{"compound": "gaseous Si(OMe)3(Me-amd)⁻", "system": "doublet, anion of: (N,N'-dimethylacetamidinato)trimethoxysilane", "method": "ωB97X-D3(BJ)", "remark": "the ion is at best metastable", "largest N-Si-O angle [degrees]": 161, "smallest O-Si-O angle [degrees]": 92, "largest O-Si-O angle [degrees]": 106}